B3PW91 run on cubic perovskite SrSiO3 finished: lowest zone-centre optic mode frequency (negative when imaginary) = 249.8 cm^-1